| Formula | Symmetry | Case | Functional | Remark | Result |
|---|---|---|---|---|---|
| Rb2VSe5 | C2 | (001) surface, 4.9 Å film | r2SCAN | not the ground state | average nearest-neighbour interatomic distance 2.552 Å; distance between the top and bottom atomic planes of the slab 2.715 Å; min. internuclear distance 2.218 Å |
| monoclinic MgSnGe2O6(001) surface | C2/c | 10.7 Å film | r2SCAN | - | E_vac − E_VBM 6.23 eV |